[r²SCAN] CrB-type manganese monoboride (001) surface, 13.2 Å film: net spin moment = 1.11 μB per atom
[PBEsol] tetragonal PdGd2BaO5 (space group P4/mbm): net spin moment = 1.56 μB per atom
[r²SCAN] Al6Ni3PtCo2, (100)-oriented slab, about 12 Å thick ({102} on the underlying tetragonal axes): net spin moment = 0.18 μB per atom
[r2SCAN+rVV10] monoclinic Ga3Fe7 (110) surface (space group C2/m), 10.5 Å film: net spin moment = 1.83 μB per atom
[PBEsol] orthorhombic Cr2O3 (chromia) (space group Immm), (010) face, 3.9 Å film (remark: not the ground state): net spin moment = 1.20 μB per atom
[PBEsol] tetragonal Al4Ru5Cr (110) surface (space group P4/mmm), 4.2 Å film: net spin moment = 0.12 μB per atom
[PBEsol+SOC] Ce2O2S (space group P-3m1), (11-20) surface, 3.9 Å film: net spin moment = 0.38 μB per atom
[WC] CeSbTe, (001) film, about 9 Å thick, with Se for the outermost Te: net spin moment = 0.22 μB per atom